m-HfO2, Sc_Hf–Cu_i complex, charge 0, atom: O with 1 Cu at 2.05 Å, 3 Hf at 2.18 to 2.28 Å and 1 Sc at 2.28 Å, 2.0 Å from the defect; r2SCAN ΔSCF (remark: such values missed their lab check); O 1s binding energy shift with respect to the corresponding site in the pristine bulk: 0.06 eV; ΔEB(O 1s) relative to the perfect-crystal O site average: 0.30 eV; initial-state component of the oxygen 1s XPS chemical shift, referenced to the same crystallographic site in the defect-free host: 0.23 eV; final-state relaxation contribution to the O 1s BE shift from the perfect-lattice value at the same site: -0.17 eV
W2C (space group No. 162), point defect Ta_W, rich limits set by the pure elements or spontaneous vacancies, ignoring other compounds; r2SCAN meta-GGA (remark: not checked against measurements); Ta impurity formation energy in the W-rich limit, referenced to bulk Ta: -1.18 eV; Ta impurity formation energy in the C-rich limit, referenced to bulk Ta: -1.22 eV
(2×1)-reconstructed Ge(100) with SH/H-capped dimers (one of each per dimer), every SH on the same side of the row, etch step (*Ge)2(*GeH)Ge(SH) + HF(g) → (*Ge)2GeF(SH) + *GeH2 (HF breaking the Ge-Ge dimer bond), at a site where one Ge atom starts bonded to S at 2.26, Ge at 2.45, Ge at 2.46, Ge at 2.50 Å, 1.28 nm² cell; rev-vdW-DF2//r2SCAN+rVV10 (remark: not checked against measurements); binding energy of the reactant on the surface before reaction (negative if bound): -0.45 eV; energy change from the separated reactants to the product: -0.26 eV
near-interface V_Si at SiO2/4H-SiC(1-100), 3.7 Å into the 4H-SiC from interface 1, at a site bonded to 4 C; HISS (remark: one site in one model; shallow levels aren't counted; the defect moves or rebonds away from this site); stable charge state in the p-type limit (EF at the top of the 4H-SiC valence band): 2 e; stable charge state at the CBM of 4H-SiC: -3 e
tetragonal (P42/nmc) ZrO2 with Y on 6.25% of the cation sites and H on 3.12% of the anion sites, stress-free, one quasi-random Zr30Y2O62H2 cell; HSE06 on r2SCAN+rVV10 geometries (remark: not checked against measurements); shift of the highest occupied level from its position in the polar Pca2_1 phase, using anion alignment: 0.16 eV; conduction band edge relative to that of the polar Pca21 phase, with levels aligned at the anions: 0.09 eV
amorphous In-Zn mixed oxide with a molar In-to-Zn ratio of 1:3, O atom (of a hydroxyl; neighbours Zn at 2.06 Å (which has 4 O), In at 2.16 Å (5 O), In at 2.30 Å (6 O); H at 1.019 Å; 1.02 Å from the defect) at interstitial H (charge +1; as a hydroxyl; nearest metals Zn at 2.3 Å, Zn at 2.4 Å, In at 2.6 Å, In at 2.8 Å and In at 2.9 Å), 1 eV broadening, energy scale calibrated to ZnO's measured peak; LAK with a full core hole on r2SCAN geometries (remark: not checked against measurements; a learned potential made the glass); cross section at the 1st of 2 maxima in the O K-edge NEXAFS spectrum: 0.84 Mb; X-ray absorption cross-section σ at the 2nd of 2 O K-edge peaks: 1.48 Mb
wurtzite AlN (space group P63mc), Li on Al's site next to S on N's site, charge +1, spin 1, about Cs symmetry, nucleus: S with 3 Al at 2.22 to 2.25 Å and 1 Li at 2.27 Å, part of the defect, 3.03 Å from the atom with the most spin; r2SCAN on HSE06 geometries (remark: the isotropic part lacks core polarization); isotropic component of the sulfur-33 hyperfine interaction: 30.4 MHz; anisotropic ³³S hyperfine parameter b (A∥ = a + 2b): 5.07 MHz
the reactant complex of the gas-phase protolysis Ta(NH2)I4 + NH3 → Ta(NH2)2I3 + HI, singlet; PW6B95-D3(BJ)//ωB97X-D3(BJ) (remark: not checked against measurements); enthalpy at 298 K with respect to the infinitely separated reactants: -94.6 kJ/mol
gas-phase dissociative ionization e⁻ + TeH(OtBu) → TeH⁺ + OtBu + 2 e⁻; PBE0-D3(BJ)//ωB97X-D3(BJ) (remark: not checked against measurements); 0 K thermochemical threshold energy: 11.04 eV
reaction Mo(C6H6)2(g) + 2/3 Si3H8(g) → MoSi2(s) + C6H6(g) + 3 C2H2(g) + 8/3 H2(g); ωB97M(2) with measured sublimation enthalpies and rev-vdW-DF2's formation energy of the solid (remark: the same calculation in ωB97M-V missed its lab check); change in enthalpy on reaction, ΔH, at 298 K: 3.13 eV
CoSi (space group No. 198), self-supporting film (orientation (111), thickness 0.76 nm), 12 atomic layers, unlike faces with the top one Co-terminated and cut 0.71 Å above the next Si layer, with 3 F atoms/nm² adsorbed in an ordered layer on the top face; PBEsol on rescaled r2SCAN geometries (remark: functionals differ widely on its moments); largest local magnetic moment on any atom: 0.40 Bohr magnetons; min. on-site moment μ_min (negative if antiparallel to μ_max): -0.09 Bohr magnetons; signed sum of atomic magnetic moments in the 25-atom cell: 0.69 Bohr magnetons
amorphous 4:1:1 indium-gallium-zinc oxide, O atom (bonded to 2 Ga and 1 Zn; 3.83 Å from the defect) at interstitial H (charge -1; as a hydroxyl; nearest metals Zn at 2.3 Å, In at 2.6 Å, In at 2.6 Å, Zn at 2.9 Å and In at 3.0 Å); r2SCAN meta-GGA (remark: not checked against measurements; a learned potential made the glass; it may ionize in a larger cell; metals trap two of the electrons, and in HSE06 such forms are almost never as stable as charge +1; without the cell's charged background, about 0.2 eV higher per unit of positive charge; with the core hole its sign may differ); O 1s binding energy shift in the initial-state approximation, relative to the O mean in the pristine film: 0.23 eV; initial-state O 1s core-level shift (CLS) from the same atom's binding energy in the pristine structure: 0.17 eV
amorphous In-Ga-Zn oxide (In:Ga:Zn = 3:2:1), H atom (neighbours Ga at 1.57 Å (which has 3 O), Zn at 1.95 Å (4 O); nearest O at 2.36 and 2.57 Å) at an O vacancy with one H 3.3 Å away (charge 0; as H on metal; the missing O was bonded to 1 Ga and 3 Zn; the metals nearest to the vacant site are Ga at 1.7 Å, In at 1.9 Å, Zn at 2.2 Å, Ga at 3.3 Å and In at 3.8 Å); LAK on r2SCAN geometries (remark: not checked against measurements; a learned potential made the glass; this form is never the stable one in HSE06); A_iso(¹H): 5.8 MHz; ¹H hyperfine coupling tensor principal component (smallest in magnitude): 4.5 MHz; ¹H A-tensor principal value (middle by absolute value): 4.8 MHz; ¹H HFCC (largest-magnitude principal component): 8.3 MHz
reaction IrCp(CO)2* + O* → Ir(CO)2* + cyclo[CH(O)CHCHCHCH]* on Ir(111) precovered with 7.4 O per nm², 1.61 nm² cell; rev-vdW-DF2 (remark: the barrier may be far too high, as the path may not begin at the reactant's lowest pose; the barrier may be too low, as DFT didn't follow the whole path; a lower path may have been missed; DFT didn't follow the whole path); d(Ir–C) at the transition state for the bond being cleaved: 2.92 Å; C–O distance in the transition state, forming bond: 1.42 Å; magnitude of the TS imaginary frequency with the slab atoms held fixed: 74 cm-1; Bader charge on the adsorbate in the transition state (net): -0.23 e; ΔE_ZPE‡ for the forward reaction: -0.05 eV
alpha-Al2O3 (space group R-3c), Cr on Al's site, charge +2, spin 1/2, about C1 symmetry, nucleus: O with 1 Cr at 1.78 Å and 3 Al at 1.92 to 2.16 Å, 1.78 Å from the atom with the most spin; HSE06 hybrid DFT; spin-up minus spin-down p occupation in the atom's PAW sphere: -0.026 electrons
Q³ α-cristobalite SiO2(101) surface (4.9 SiOH nm⁻²), band of the O-H stretch of OH bonded to Hf (the 3rd highest in wavenumber of 3 such; one mode per cell) at the reacting site before the step Hf-O-H* + GaMe3 → Hf-O-GaMe2* + CH4 (earlier: HfCl4 binds at O-H and loses Cl as HCl, then H2O replaces the grafted group's Cl with OH, releasing HCl (three times)), 1.6 nm² cell; rev-vdW-DF2; mean length of the bonds involved in the stretch: 0.973 Å
polar orthorhombic (Pca21) HfO2 with Y on 6.25% of the cation sites and Nb on 6.25% of the cation sites, (001) film at -2% biaxial strain, one quasi-random Hf28Y2Nb2O64 cell, uniform polarization reversal with oxygen crossing the cation planes, through Pbcm; DFT (PBEsol) (remark: not checked against measurements); polarization switching barrier: 137.8 meV per formula unit; energy of the polarization-reversed state with respect to the starting state, for a fixed dopant arrangement: 0.7 meV per formula unit; spontaneous polarization Ps (half the switched charge along c): 66.5 μC cm⁻²
bare tetragonal SrTiO3(001), SrO-ended, ordered monolayer of the sulfonic acid C12H26O3S (R-SO3H → RSO3* + H*, R = dodecyl, H* on a surface anion), 3.3 molecules per nm², 1 per cell; rev-vdW-DF2 (remark: this kind of calculation missed its lab check; such changes were mostly too negative); ΔΦ (vacuum level shift, no band bending): 1.17 eV
La interstitial in a-Y2Si2O7, Fermi level at mid-gap; DD-PBE0 on r2SCAN geometries (remark: not checked against measurements; a learned potential made the glass); minimum-energy charge state q: 3 e
near-interfacial aluminum vacancy in the Al2O3/Al0.25Ga0.75N(0001) system, 6.0 Å into the Al0.25Ga0.75N from interface 1, the Ga face, (0001), of Al0.25Ga0.75N against Al2O3, at a site bonded to 4 N; r2SCAN meta-GGA (remark: one site in one model; a metastable level in HSE06; the defect moves or rebonds away from this site; the same calculation in HSE06 missed its lab check); (+3/+2) charge transition level above the VBM of Al0.25Ga0.75N: 0.53 eV
polar Pca2₁ phase of Hf0.5Zr0.5O2 with 6.25 cat.% Mg and compensating vacancies on 3.12% of O sites, (111) film at 0% biaxial strain, one quasi-random Hf15Zr15Mg2O62 cell, uniform polarization reversal with oxygen crossing the cation planes, through Pbcm; DFT (PBEsol) (remark: the same calculation in r2SCAN+rVV10 missed its lab check; real films switch at far lower fields); intrinsic Ec from the steepest slope of the path (forward): 19.9 MV/cm; homogeneous-switching coercive field from the path's steepest slope, backward: 16.1 MV/cm
an O vacancy with added S near the interface of amorphous HfO2 on amorphous In2O3, 5.4 Å into the amorphous HfO2 from interface 1; HISS (remark: one site in one model; a metastable level in HSE06; the same calculation in HSE06 missed its lab check); (+2/+1) charge transition level above the a-In2O3 VBM: 2.79 eV; (+1/0) charge transition level above the a-In2O3 VBM: 1.59 eV
bare (010) surface of NiSi (space group Pnma, b < a and b < c), F atom (bonded to Si of the surface) of reacted TaF5 (split into F4Ta (on Si) and F (on Si)), coverage 0.89 per nm²; RPBE ΔSCF on r2SCAN+rVV10 geometries (remark: not checked against measurements; the thin slab distorts; the surface is metastable, as it has a lower form; other products may be lower); ΔEB(F 1s) + Φ(adsorbate-free surface), relative to the average over 5 F bonded to Ta in gaseous TaF5: -3.29 eV
Al on Hf's site in a stack of amorphous HfO2 and amorphous SiO2 between TiN(001) electrodes with 1.7 more O per nm², 9.3 Å from the electrode's outer plane at interface 1 (with the amorphous HfO2) and 2.9 Å from the boundary between the oxides, in the amorphous HfO2, at a site bonded to 7 O, 8.6×10¹³ per cm²; r2SCAN meta-GGA (remark: one site in one model; includes a wider rearrangement of the stack; not checked against measurements); E_f at the electrode Fermi level, relative to fcc Al and hcp Hf: 0.37 eV
Si–Si cleavage step in silicon wet etching by aqueous HF with H3O⁺ (cluster model SiH(OH)2-SiH3), 3 further explicit waters, etchant at 1 mol/L, its parts already together, associative path; r2SCAN-D4/SMD//B3LYP-D4 (remark: this method missed its lab check; the change with temperature is unreliable); base-10 logarithm of the per-bond Eyring rate in s⁻¹ at 80 °C and a pre-associated etchant concentration of 1 mol L⁻¹: -3.4
elementary step Rh(CH2CHCH2)3* + * → Rh(CH2CHCH2)2* + CH2CHCH2* on Rh(100); harmonic transition-state theory on rev-vdW-DF2 (remark: this method missed its lab check on barriers; the path may not begin at the reactant's pose; it probably has a faster way to split; the saddle is mainly another motion than the bond's breaking); log10 kb (s⁻¹ per site, unit coverages) at 300 °C: 6.1; log10 of the reactive sticking coefficient at 300 °C: 0.0
amorphous In-Ga-Zn oxide (In:Ga:Zn = 2:3:1), O atom (bonded to 1 In and 2 Ga; 3.83 Å from the defect) (the lower in shift of 2 such) at interstitial H (charge +1; as a hydroxyl; nearest metals Ga at 2.5 Å, In at 2.6 Å, In at 2.6 Å, In at 2.8 Å and Zn at 3.2 Å); r2SCAN meta-GGA (remark: not checked against measurements; a learned potential made the glass; includes a lasting rearrangement of the glass; without the cell's charged background, about 0.2 eV higher per unit of positive charge; with the core hole its sign may differ); O 1s binding energy shift in the initial-state approximation, relative to the O mean in the pristine film: -0.36 eV; initial-state O 1s core-level shift (CLS) from the same atom's binding energy in the pristine structure: 0.17 eV
amorphous 10:1:1 indium-gallium-zinc oxide, O atom (bonded to 3 In and 1 Zn at 2.05 to 2.40 Å), defect-free, quenched sample 6; r2SCAN meta-GGA (remark: such values missed their lab check; a learned potential made the glass); oxygen-17 quadrupolar coupling C_Q: -2.57 MHz; asymmetry ηQ of the quadrupole coupling tensor: 0.75
gas-phase dissociative electron attachment e⁻ + AsH(OiPr)2 → AsH(OiPr) + OiPr⁻; r2SCAN-D4//ωB97X-D3(BJ) (remark: not checked against measurements); 0 K thermochemical threshold energy: 1.27 eV
4H polytype of SiC (P6₃mc) with oxygen substituted for 2.78% of its carbon atoms (1.3×10²¹ dopants per cm³), periodic array of neutral dopants, site beside 4 Si (quasi-cubic), at the undoped r2SCAN lattice, site symmetry m, no spin-orbit coupling; r2SCAN meta-GGA (remark: not checked against measurements; another form is close in energy, and other methods may prefer it); computed average energy of the dopant-induced band in the gap above Ev: 1.19 eV; computed low-energy edge of the impurity band in the forbidden gap, measured from the VB top: 0.96 eV; computed in-gap impurity band top (VBM = 0): 1.35 eV; fractional occupation of the impurity band in the band gap: 100 %; O contribution to the impurity band in the band gap: 19 %; combined contribution of the sites adjacent to the O dopant to the in-gap defect band: 38 %
amorphous In-Zn mixed oxide with a molar In-to-Zn ratio of 1:2, hydroxyl's O at interstitial H (charge +1); r2SCAN with a full core hole (remark: such values missed their lab check; a learned potential made the glass; some sites aren't minima in HSE06; some sites include a lasting rearrangement of the glass); defect-induced shift of the O K-edge XAS onset for the same atom (highest of 27 sites): 2.20 eV; 1σ scatter of the energy shift of the O K-edge XAS onset over 27 sites: 0.32 eV; per-atom defect-induced shift of the O K-edge onset, averaged over the 3 O sites coordinated by 2 In: 1.89 eV; mean change in the oxygen K-edge X-ray absorption onset energy of the same atom on introducing the defect (6 sites coordinated to 2 In and 1 Zn): 1.71 eV; mean change in the oxygen K-edge X-ray absorption onset energy of the same atom on introducing the defect (9 sites coordinated to 1 In and 2 Zn): 1.77 eV; per-atom defect-induced shift of the O K-edge onset, averaged over the 6 O sites coordinated by 3 Zn: 1.70 eV
bare (111)-oriented gold surface, Si atom (in ClH2Si; bonded to 2 H and Cl, and to Au of the surface) of the adsorbed product of the step SiH2Cl2 → SiH2Cl* + Cl*, coverage 0.86 per nm²; PBEsol ΔSCF on r2SCAN+rVV10 geometries (remark: not checked against measurements; the real surface's full reconstruction is left out; the product may have lower forms); work-function-corrected Si 2p3/2 BE shift (adsorbate-free surface Φ added) relative to Si coordinated by 2 H and 2 Cl in gas-phase SiH2Cl2: -3.39 eV